Calculated properties

r2SCAN meta-GGA gives the potassium niobium selenide KNb6Se8 (space group P-6, hexagonal) a ΔHf of -1.09 eV/atom. r²SCAN+rVV10, for the best-conducting or the mean polarisation gives intermetallic Fe7Ga (space group I4/mmm, tetragonal) (remark: above a zero of ε1 at 2.54 eV that is too damped to count) an Epl of the lowest plasmon mode (best-conducting or average polarization) of 16.31 eV. r²SCAN+rVV10 gives the lanthanum titanium oxide La2Ti2O7 (space group Cmc21, orthorhombic) a calculated bandgap of 3.24 eV. Experimentally, La2Ti2O7 (P21) has an optical gap of 4.0 eV. BSE on r²SCAN predicts that Ho4Zr3O12 (space group P-1) has an O K-edge XLD of 3.24 Mb and a BSE core-exciton binding energy of the first O K-edge peak of 0.9 eV. r²SCAN+rVV10 predicts that a (0001)-oriented surface of bismuth indium selenide Bi4InSe7 (space group P-3m1, trigonal) has a γ_surf of 0.15 J/m^2. HSE06 hybrid DFT gives the lithium lutetium sulfide LiLuS2 (space group R-3m, rhombohedral) a calculated minimum vertical gap between the valence and conduction bands of 4.26 eV. r2SCAN meta-GGA predicts that the strontium cobalt nitride Sr3CoN3 (space group P63/m, hexagonal) has a G of 37 GPa and an E of 93 GPa. r2SCAN meta-GGA gives the lanthanum nickel copper antimonide La2Ni4CuSb3 (space group P-4m2, tetragonal) a width of the spectral range with hyperbolic behavior of 0.00 eV, a C* (CIE L*C*h) of 5, a CIE 1976 lightness (L*) of 73, an a* (redness/greenness) of -2, a CIE b* of 5 and a plasma energy (minimum over polarisation directions) of 1.88 eV. r²SCAN+U gives Li4FeSi2O7 (space group Cc) (remark: the magnetic order is undecided) a largest local moment of 3.33 μB, a Js of 0.33 T and an energetic preference for ferromagnetism over the lowest-lying alternative ordering of 0.0 meV per magnetic atom. r2SCAN meta-GGA predicts that Sr4LaO10B3 (space group Cm, monoclinic) has a G of 33 GPa and an E of 87 GPa. Meep, on r²SCAN gives intermetallic Hf3Sn (space group P63/mmc, hexagonal) an extinction ratio of the wire grid at 365 nm of 28.9 dB and a wire-grid transmission for the passed polarisation at 365 nm of 65 %. r²SCAN+rVV10 gives GeTeSe (space group P21/m, monoclinic) (remark: without scattering by electrons) a r2SCAN phonon thermal conductivity in the a direction at 300 K from Boltzmann transport theory of 0.77 W/(m·K), a lattice thermal cond. κ_latt ∥ b (T = 300 K, r2SCAN, Boltzmann eq.) of 2.92 W/(m·K), a r2SCAN BTE lattice thermal conductivity along c at 300 K of 0.85 W/(m·K), an average LTC at 300 K excluding isotope scattering, from r2SCAN Boltzmann transport calculations of 1.57 W/(m·K) and a κL along the highest-κ direction at 300 K (r2SCAN, BTE) of 2.92 W/(m·K).